formula	space group	case	theory	remark	calculated electronic band gap [eV]
Sc4Ir3Ag	R-3m	-	vdW-DF3-opt2	-	0.00
InGaSeTe	P3m1	-	r²SCAN+D3(BJ)-ATM	-	0.36
In5GaP6 (100) surface	C2	6.2 Å thick	DFT-HSE06	-	1.35
K2Na2HgAs2 (11-20) surface	R-3m	10.6 Å thick	HISS	-	1.33
YAuSi (10-10) surface	P-62m	6.0 Å thick	DFT-r2SCAN	-	0.00
TiTa2Si2	P4/mbm	(100) surface, 6.6 Å film	DFT-PBEsol	-	0.00
Nb3Ru (010) surface	Immm	9.0 Å thick	DFT-HSE06	-	0.00
YScIrNi (110) surface	F-43m	9.2 Å thick	v2-sregTM	-	0.00
HfZrN2	P-6m2	-	optB88-vdW	-	0.00
CaBiSbO6	P312	-	DFT-PBEsol	-	1.72
V2Ni8AlGa	P-1	-	DFT-PBEsol	doubtful: it relaxed to a cell whose proportions differ from the given one's by over 8%	0.00
Ag3Br2Cl2 (100) surface	P-1	7.8 Å thick	DFT-HSE06	-	0.41